First-principles data

r2SCAN+rVV10 gives tricarbonyl(trimethylenemethane)ruthenium adsorbed on a full inhibitor layer of benzoic acid (bound by PhCOOH + OH* → C7H5O2* + H2O; 3.4 per nm²), less one molecule per cell, on amorphous SiO2 with 4.1 OH per nm² (1.45 nm² cell) (remark: one patch of a glass that a learned potential made; the slab has a lower form) a shortest distance from the molecule's H to an inhibitor's O of 2.39 Å, a height of the precursor's Ru above the undisturbed layer's top heavy atom of -0.8 Å and a net Bader charge of the adsorbed molecule of -0.01 e.